Simulation summary

AM05 predicts that the rhodium silver fluoride RhAg2F8 (C2/m) has a net moment of 0.1 μB per atom.
HISS gives the (100) surface of EuAu2Ge2 (I4/mmm) (8.8 Å film) a net moment of 1.4 μB per atom.
GGA-PBEsol gives the iron bismuth oxide FeBiO4 (I4_1md) a net moment of 0.5 μB per atom.
SCAN+rVV10 predicts that CrMo2Co5 (Cmmm) (remark: doubtful) has a net moment of 0.3 μB per atom.
r²SCAN predicts that B19 TiAu (Pmma) has a net moment of 0.6 μB per atom.
r²SCAN+SOC predicts that the (100) surface of neptunium rhodium germanide NpRh2Ge2 (I4/mmm) (4.0 Å thick film) has a net moment of 0.7 μB per atom.
r²SCAN gives the (101) surface of strontium iron phosphide SrFe2P2 (I4/mmm) (7.1 Å thick film) (remark: doubtful) a net moment of 0.3 μB per atom.
r²SCAN+rVV10 predicts that the (110) surface of Hf5MnRh4 (P4/mmm) (9.0 Å film) has a net moment of 0.3 μB per atom.
r²SCAN+D3(BJ) predicts that VSe5 (Cmcm) has a net moment of 0.2 μB per atom.
GGA-PBEsol predicts that the (11-20) surface of U-Pt compound UPt (R-3m) (7.1 Å thick film) has a net moment of 0.9 μB per atom.
GGA-PBEsol gives the (10-10) surface of Sm-Ag-Pb compound SmAgPb (P6_3mc) (8.5 Å thick film) a net moment of 2.0 μB per atom.
HSE06 predicts that the (110) surface of nickel tantalum oxide NiTaO4 (I4_1md) (7.0 Å thick film) has a net moment of 0.2 μB per atom.
HSE06 predicts that Ru2CoAl2 (I4/mmm) has a net moment of 0.6 μB per atom.
r²SCAN gives the Ru-Co-Ni-Al compound RuCoNiAl (I-4m2) a net moment of 0.9 μB per atom.
r²SCAN predicts that a (110)-oriented film of Cr-Ru-Ir-Ga compound CrRuIrGa (t ≈ 10 Å, outermost Cr atoms replaced with Mo) has a net moment of 0.4 μB per atom.
r²SCAN predicts that LaCrCl5F (I4mm) has a net moment of 0.4 μB per atom.
r²SCAN gives the (001) surface of titanium nickel phosphide TiNiP (Pnma) (6.9 Å thick film) a net moment of 0.2 μB per atom.
GGA-PBEsol predicts that the (11-20) surface of DyAgPb (P63mc) (4.8 Å film) has a net moment of 1.6 μB per atom.
r²SCAN gives the titanium gallium carbide Ti6Ga2C (Fm-3m) a net moment of 0.3 μB per atom.
GGA-PBEsol gives the vanadium iridium telluride VIr2Te6 (C2/m) a net moment of 0.1 μB per atom.
GGA-PBEsol gives a (100) film of Co3PtPd2 (about 11 Å thick (on the ordered crystal's own axes), with Ni for the outermost Pd) a net moment of 1.2 μB per atom.
r²SCAN predicts that the (11-20) surface of Mn2AuC (R-3m) (4.3 Å film) has a net moment of 1.7 μB per atom.
r²SCAN predicts that BaIrPtS5O (P1) has a net moment of 0.1 μB per atom.
HSE06 gives a (001) film of FeCoNi (about 11 Å thick (on the ordered crystal's own axes), with Cu for the outermost Fe) a net moment of 1.6 μB per atom.
TASK gives Ti2Cr2CN3(11-20) surface (R-3m) (5.9 Å thick film) a net moment of 0.7 μB per atom.
GGA-PBEsol predicts that the (100) surface of Mn-Fe compound Mn3Fe (I4/mmm) (7.0 Å thick film) (remark: doubtful) has a net moment of 1.0 μB per atom.
PBEsol+SOC gives cerium gallate(001) surface (Pnma) (5.4 Å thick film) a net moment of 0.2 μB per atom.
HSE06 predicts that the titanium manganese sulfide TiMnS4 (P2/m) has a net moment of 0.5 μB per atom.
r²SCAN predicts that the (11-20) surface of Co-Pt-Ni-Al compound CoPtNiAl (R3m) (4.0 Å thick film) has a net moment of 0.6 μB per atom.
TASK gives the potassium rhenium hydride K3ReH6 (Fm-3m) a net moment of 0.2 μB per atom.
WC gives the Rh-Co compound RhCo (P4/mmm) a net moment of 1.0 μB per atom.
GGA-PBEsol predicts that the Fe-Co-Pt-Ni compound FeCoPt5Ni3 (Cm) has a net moment of 0.9 μB per atom.